DFT results

Compound  Case  Theory  Remark  Result
bond-breaking step BH<sub>3</sub>* → BH<sub>2</sub>* + H* on fluorine-precovered ruthenium (0001), 11.8 F nm⁻²  cell cross-section 1.02 nm^2  RPBE//rev-vdW-DF2  the barrier may be too high, as the path starts above the reactants' lowest state  reverse barrier height, E<sub>b</sub>,rev, from products at infinite separation on the surface 1.37 eV
the reaction H2* → 2 H* on Mo(110) precovered with 3.6 PF3 per nm²  1.12 nm² cell  r2SCAN+rVV10//rev-vdW-DF2  the same calculation in rev-vdW-DF2 missed its lab check on clean surfaces' barriers; the top lies below the separated reactants or products  reverse barrier height, E<sub>b</sub>,rev, from products at infinite separation on the surface 1.10 eV
surface SiH<sub>3</sub>CH<sub>3</sub> splitting into CH<sub>3</sub> and SiH<sub>3</sub>, all adsorbed, on Ni/Si-terminated NiSi(111) precovered with 6.9 Cl per nm²  cell cross-section 1.16 nm^2  r2SCAN+rVV10//rev-vdW-DF2  the same calculation in rev-vdW-DF2 missed its lab check on clean surfaces' barriers; the layer rearranges into a higher form than its reference, and a lower one may exist; the barrier may be too high, as the path starts above the reactants' lowest state; the saddle has no imaginary mode on a rigid slab  reverse barrier height, E<sub>b</sub>,rev, from products at infinite separation on the surface 2.33 eV
hydrogen transfer to the surface (Si<sub>3</sub>H<sub>8</sub>* → SiH<sub>3</sub>SiH<sub>2</sub>SiH<sub>2</sub>* + H*) on tetragonal WSi<sub>2</sub>(112) with Si termination and an initial Si adatom density of 9.6 nm⁻²  cell cross-section 1.24 nm^2  r2SCAN+rVV10//rev-vdW-DF2  the same calculation in rev-vdW-DF2 missed its lab check on clean surfaces' barriers; the surface itself rearranges  reverse barrier height, E<sub>b</sub>,rev, from products at infinite separation on the surface 1.75 eV
the reaction Ir(cyclo[CCH2CH2CHCHCH2CH2CH])(MeCp)* → Ir(MeCp)* + cyclo[CCH2CH2CHCHCH2CH2CH]* on Ir(111) precovered with 3.7 N per nm²  1.61 nm² cell  r2SCAN+rVV10//rev-vdW-DF2  the same calculation in rev-vdW-DF2 missed its lab check on clean surfaces' barriers; DFT didn't follow the whole path  reverse barrier height, E<sub>b</sub>,rev, from products at infinite separation on the surface 2.32 eV
SiH<sub>4</sub>* → SiH<sub>3</sub>* + H* on NbSi<sub>2</sub>(10-12), Si-terminated, 3.9 N(CH<sub>3</sub>)<sub>2</sub> nm⁻² precoverage  cell cross-section 1.53 nm^2  optB88-vdW//rev-vdW-DF2  the same calculation in rev-vdW-DF2 missed its lab check on clean surfaces' barriers; the layer rearranges into a higher form than its reference, and a lower one may exist  reverse barrier height, E<sub>b</sub>,rev, from products at infinite separation on the surface 0.63 eV; coverage-induced shift of the transition-state energy from its clean-surface value, both relative to the gas phase 0.49 eV